PBEsol+U run on La2FeAlO6 (space group R-3) finished: largest single-site spin moment (m_max) = 3.865 μB
optB88-vdW run on SnPtSSe3 (space group P3m1), Cl substituting for Se (site 1 of 3), 1 in 12 (remark: doubtful) finished: density of states N(E) averaged over approximately E_F ± 0.4 eV = 0.224 states/eV per atom
r²SCAN+D3(BJ) run on AsGaInP(11-20) surface (space group P3m1), 8.3 Å thick film finished: ionisation energy = 5.5 eV
PET-OMat-S (machine-learned potential) run on corundum-type indium(III) oxide(0001) surface (space group R-3c), 9.8 Å thick film finished: specific surface energy = 1.0 J/m^2
DFT-LDA run on Ru2Cl3Br3 (space group Amm2), neutral Br-on-Cl antisite (site 1 of 2), 32-atom cell, from the pure elements (remark: doubtful: it includes the strain energy of another functional's geometry) finished: formation energy E_f = 0.2 eV
DFT-LDA run on Al4SSe2Te (space group P3m1), Cl-on-Se substitution (ClSe) (site 1 of 2), sublattice concentration 1/8 (remark: doubtful: the moment doesn't fit the electron count, so bands are partly filled on this k-mesh) finished: total spin moment per cell = 0.778 μB, largest single-site spin moment (m_max) = 0.176 μB
MACE-MPA-0 (machine-learned potential) run on FePdSi4 (space group R-3m), neutral Si vacancy (7-fold site), 24-atom cell, from the pure elements (remark: doubtful: it relaxed to a cell whose proportions differ from the given one's by over 8%) finished: formation energy E_f = 0.5 eV
DFT (PBE) run on rock-salt hafnium mononitride, S-on-N substitution (SN), sublattice concentration 1/16 finished: lattice constant a = 4.590 angstrom, average distance from the impurity site to the 6 nearest atoms = 2.467 angstrom, relative change in volume per atom = 3.104 %
DFT (PBEsol) run on BaHSiTl(11-20) surface (space group P3m1), 11.3 Å thick film finished: specific surface energy = 0.7 J/m^2
DFT (PBEsol) run on HfIn2MgO6(11-20) surface (space group P-3m1), 3.5 Å thick film finished: specific surface energy = 0.6 J/m^2
DFT-LDA run on CoNiSi4(100) surface (space group C2/m), 18.7 Å thick film (remark: doubtful: it includes the strain energy of another functional's geometry) finished: specific surface energy = 1.6 J/m^2
DFT (PBE) run on AsIn4P2Sb (space group R3m) finished: B_0 = 49 GPa